Simulation summary

- Bi2OSe2, neutral Se monovacancy (4-fold site) in a sheet, 20-atom cell: r²SCAN (remark: doubtful) ionization potential 5.16 eV
- (010) ordered Al0.5Ga0.5As surface (No. 8), 11.9 Å film: PET-OMAD-S (machine-learned potential) surface energy σ 0.65 J/m2
- In4Al2As3Sb3 (P3m1), Sn substituting for Sb (site 3 of 3), 1 in 9: PBE+D3 (remark: doubtful: it includes the strain energy of another functional's geometry) substitutional energy 0.98 eV
- ordered Mg0.5Cd0.5S0.5Te0.25Se0.25 (No. 35): PBEsol calculated density 4.221 g cm⁻³, nearest-neighbor distance averaged over all atoms 2.540 Å, mean interatomic distance between selenium and its 4 nearest neighbouring atoms 2.610 Å, mean interatomic distance between tellurium and its 4 nearest neighbouring atoms 2.735 Å
- Ga6Se3Te2S, neutral Te antisite on the Se site (site 1 of 2) in a sheet, 36-atom cell: PBEsol (remark: doubtful) CBM depth below vacuum 3.75 eV
- (010) ordered W0.2Mo0.8 surface (No. 69), 8.9 Å film: PBEsol surface energy σ 3.19 J/m2
- (100) AlNO4 surface (No. 82), 6.9 Å film: PBE CBM depth below vacuum 4.62 eV
- (010) LiNO2 surface (No. 44), 12.9 Å film: HSE06@PBE ionization potential 8.31 eV
- Bi2In2Ni3 (No. 12): r²SCAN DOS near E_F (about ±0.2 eV) 0.498 states/eV per atom
- ordered Sn0.5Si0.5O2 (No. 82), F substituting for O, 5% F: PBEsol unit cell dimension c 7.477 Å, d_avg (doped site to nearest atom) 1.626 Å, relative change in volume per atom 2.002 %
- ZrHf5 (No. 187): PET-MAD-S 1.6 (machine-learned potential) VRH shear modulus G 46.37 GPa, modulus of elasticity (Hill average) 117.1 GPa, elastic constant C11 146.6 GPa, elastic constant C12 60.46 GPa, elastic constant C13 33.36 GPa, elastic constant C33 192.1 GPa
- PtNiAl2 (P4/mmm), (110) surface, 8.4 Å film: PBEsol DOS near E_F (about ±0.2 eV) 0.487 states/eV per atom
- BeLiAs (No. 129): r2SCAN+D3(BJ) (remark: doubtful: it includes the strain energy of another functional's geometry) formation energy per atom -0.58 eV atom⁻¹
- MgSn2GeO4 (Pm), sheet, 2 layers: LDA orientationally averaged effective hole mass (harmonic average) 1.492 m0
- C, As substituting for C in a sheet, 1 in 32: HSE06 (remark: doubtful) CBM depth below vacuum 3.87 eV
- (010) M'-yttrium tantalate surface, 11.1 Å film: LDA CBM depth below vacuum 3.71 eV
- (11-20) ordered In0.5Al0.5Sb surface (No. 160), 11.4 Å film: PBE ionization potential 4.69 eV
- ordered Cs0.5K0.5B3H3 (No. 216): PBE+D3(BJ) (remark: doubtful: it includes the strain energy of another functional's geometry) mixing energy relative to KB3H3 and CsB3H3 in the Fm-3m structure 10.81 meV per atom
- (010) ordered Cd0.5Zn0.5O surface (No. 8), 5.1 Å film: LDA (remark: doubtful: it includes the strain energy of another functional's geometry) surface energy σ 1.21 J/m2
- TiSTe (No. 156): r2SCAN+D3(BJ) calculated bandgap energy 0.00 eV
- Nb3CN2 (No. 182): SCAN (remark: doubtful: it includes the strain energy of another functional's geometry) mixing energy relative to NbN and NbC in the P63/mmc structure -13.70 meV per atom
- Sc2Ni2Sn (P4/mbm), (100) surface, 10.7 Å film: PBE DOS near E_F (about ±0.2 eV) 0.577 states/eV per atom
- MnCu5 (P2/m), (001) surface, 12.7 Å film: PBEsol vacuum work function 4.75 eV
- ordered Ge0.5Si0.5O2 (No. 47), neutral Si antisite on the Ge site (site 2 of 2), 36-atom cell, from the pure elements: PBEsol defect formation enthalpy ΔH_f -3.22 eV